Calculated properties

Ru(0001) + (2×2)-O_hcp at θ = 1/4, reaction MoO2Cl2 → MoO2Cl* + Cl* at a full inhibitor layer of butanethiol (bound by BuSH → C4H9S* + ½ H2; 5.7 per nm²), 1.76 nm² cell, gas at 10 Pa
functional: transition-state theory on optB88-vdW//r2SCAN+rVV10
remark: not checked against measurements; from a constrained structure, not a true saddle; the inhibitors move aside, over an unknown barrier; the top may be a constrained point on the way into the layer; with estimated vibrations
log10[k(400 °C)/s⁻¹] for the adsorbed precursor state reacting: -1.6